Computed values

Q: What does r2SCAN give for F diffusion within the Σ5 symmetric tilt grain boundary with (210) boundary plane and [001] tilt axis in fcc Al (remark: this method missed its lab check)?
A: The migration energy of the F–vacancy pair on Al sites along [001] is 0.70 eV, the migration energy of the F–vacancy pair on Al sites along [1-20] is 0.70 eV, the F interstitial migration barrier along [001] is 0.23 eV and the F interstitial migration barrier along [1-20] is 0.38 eV.